DFT results

trigonal HfMoGe (#157), Sc_{Hf} center, on 1 of 9 sublattice sites / HSE06 / energy of substitution 0.27 eV
MgMo4Ir5 (P4/mmm), (110) surface, 5.9 Å film / PBEsol / mean density of states in a window of roughly ±0.2 eV centred on EF 0.947 states/eV per atom
A-site-ordered perovskite CaMn₃V₄O₁₂, Fe_{V} center, on 1 of 8 sublattice sites / r²SCAN / cell length a 7.381 Å / average of the 6 shortest interatomic distances from the doping site 1.989 Å / lattice volume change on a per-atom basis 0.308 %
GaSnBi, (110) film, about 12 Å thick, with Al for the outermost Ga / HSE06 (remark: doubtful) / mean density of states in a window of roughly ±0.2 eV centred on EF 0.389 states/eV per atom
Sc6GeSe2S3 (C2/m), Hf substituting for Sc (site 2 of 2), 1 in 18 / SOGGA11 (remark: doubtful: it includes the strain energy of another functional's geometry) / energy of substitution 1.02 eV
trigonal Cr₃HfTi₂N₆ (#156), neutral V_{N} center (site 5 of 6), 48-atom supercell, elemental reference states / HSE06 (remark: doubtful: it includes the strain energy of another functional's geometry) / E_form 2.94 eV
tetragonal ZrAg₅(110) surface (#123), film thickness 4.1 Å / HISS / calculated bandgap 0.00 eV
Cu2Al, (001) film, about 8 Å thick ({0001} on the underlying hexagonal axes), with Ti for the outermost Al / r²SCAN / mean density of states in a window of roughly ±0.2 eV centred on EF 0.497 states/eV per atom
monoclinic Sn₃Ge₈Si (#8), As_{Ge} center (site 8 of 8), on 1 of 24 sublattice sites / r²SCAN / cell length a 15.46 Å / b 4.165 Å / unit-cell edge length c 9.898 Å / average of the 4 shortest interatomic distances from the doping site 2.616 Å / lattice volume change on a per-atom basis 0.470 %
monoclinic Sc₈PdCu₂ (#12), Ag_{Cu} center, dopant: Ag, 12.5% / HSE12 / mean density of states in a window of roughly ±0.4 eV centred on EF 0.505 states/eV per atom
orthorhombic Pb₄SnTe₅(100) surface (#71), film thickness 4.5 Å / HSE06 / calculated bandgap 1.48 eV [measured: Pb0.8Sn0.2Te (alloy, Fm-3m): band gap = 0.21 eV (300 K, p-type, electrolyte contact, near-surface region, capacitance-voltage extrapolation)]
rhombohedral CuHfNS(11-20) surface (#166), film thickness 7.2 Å / r²SCAN / mean nearest-neighbour distance 2.122 Å / slab thickness between the outermost nuclei 6.991 Å / minimum interatomic distance 2.016 Å